| compound | symmetry | system | method | remark | smallest-magnitude principal value of the ¹³C hyperfine tensor [MHz] | middle principal component of the carbon-13 HFC tensor (ordered by magnitude) [MHz] | largest-magnitude principal component of the carbon-13 HFC tensor [MHz] | core-polarization contribution to the ¹³C isotropic hyperfine coupling constant [MHz] |
|---|---|---|---|---|---|---|---|---|
| 4H-SiC | P63mc | interstitial Au, 4H polytype, charge 0, spin 1/2, about C1 symmetry, nucleus: C with 3 Si at 1.81 to 1.90 Å and 1 Au at 2.01 Å, 2.43 Å from the atom with the most spin | HSE06 | this charge is never the stable one | 16.1 | 16.7 | 38.5 | -7.69 |
| cubic C | #227 | vacancy-Sn pair (V$_{\mathrm{C}}$–Sn$_{\mathrm{C}}$), charge -1, spin 1/2, about C2h symmetry, nucleus: C with 4 C at 1.54 to 1.55 Å, 2.41 Å from the atom with the most spin, mean of 4 alike | HSE06 | - | 8.72 | 8.79 | 14.1 | -1.69 |